Calculated properties

According to DFT (r2SCAN), the N-Zn pair (N_O–Zn_Ga) in beta-gallium oxide in C2/m (charge state 0, O site with 3 Ga neighbours at 1.84–1.94 Å and Ga site with 4 O neighbours at 1.84–1.87 Å) (remark: such values missed their lab check, which had only other elements) has an initial-state ΔBE(Ga 2p) vs. defect-free crystal (single atom at r = 2.3 Å from defect center) of 0.09 eV, an initial-state ΔBE(Ga 2p) vs. defect-free crystal (single atom at r = 2.6 Å from defect center) of 0.01 eV, an initial-state ΔBE(Ga 2p) vs. defect-free crystal (single atom at r = 3.1 Å from defect center) of 0.54 eV, an initial-state ΔBE(Ga 2p) vs. defect-free crystal (single atom at r = 3.8 Å from defect center) of 0.54 eV and an initial-state ΔBE(Ga 2p) vs. defect-free crystal (single atom at r = 3.9 Å from defect center) of -0.28 eV. According to DFT (r2SCAN), the N-S pair (N_P–S_P) in zinc blende gallium phosphide (defect charge of +1) (remark: such values missed their lab check, which had only other elements; one k-point can split like atoms by about 0.3 eV) has an initial-state ΔBE(Ga 2p) vs. defect-free crystal (single atom at r = 1.3 Å from defect center) of 1.16 eV, an initial-state contribution to the Ga 2p XPS binding-energy shift from the pristine crystal, averaged over 2 atoms 2.8 Å from the defect centre of 0.70 eV, an initial-state contribution to the Ga 2p XPS binding-energy shift from the pristine crystal, averaged over 2 atoms 3.1 Å from the defect centre of 0.69 eV, an initial-state contribution to the P 2p XPS binding-energy shift from the pristine crystal, averaged over 2 atoms 3.2 Å from the defect centre of 0.33 eV, an initial-state contribution to the P 2p XPS binding-energy shift from the pristine crystal, averaged over 2 atoms 3.3 Å from the defect centre of 0.35 eV and an initial-state ΔBE(Ga 2p) vs. defect-free crystal (single atom at r = 3.8 Å from defect center) of 0.68 eV. According to DFT (r2SCAN), the Te-vacancy pair (Te_As–V_In) in CuAu-I ordered GaInAs2 (ordered model with indium and gallium on alternate (001) planes (actual alloy mostly disordered), defect charge -2) (remark: such values missed their lab check, which had only other elements; one k-point can split like atoms by about 0.3 eV) has an initial-state contribution to the Ga 2p XPS binding-energy shift from the pristine crystal, averaged over 2 atoms 3.3 Å from the defect centre of -0.24 eV, an initial-state ΔBE(In 3d) vs. defect-free crystal (single atom at r = 3.4 Å from defect center) of -0.23 eV, an initial-state contribution to the In 3d XPS binding-energy shift from the pristine crystal, averaged over 2 atoms 4.2 Å from the defect centre of -0.48 eV, an initial-state contribution to the Ga 2p XPS binding-energy shift from the pristine crystal, averaged over 2 atoms 4.2 Å from the defect centre of -0.54 eV, an initial-state contribution to the Ga 2p XPS binding-energy shift from the pristine crystal, averaged over 2 atoms 4.3 Å from the defect centre of -0.55 eV and an initial-state ΔBE(In 3d) vs. defect-free crystal (single atom at r = 4.9 Å from defect center) of -0.53 eV.